Simulation summary

amorphous SiO2 with 4.1 OH per nm², band of the bend of OH bonded to Si (mixed with the Si-O stretch of OH bonded to Si; motion of the slab's own bonds; the higher in wavenumber of 2 such; one mode per cell) at the reacting site after the step O-H* + HfCl4 → O-HfCl3* + HCl, 1.5 nm² cell by PBEsol (remark: not checked against measurements; one small patch, and a learned potential made the glass; the product may have lower forms) -> infrared band strength per cell for out-of-plane polarisation 30 km/mol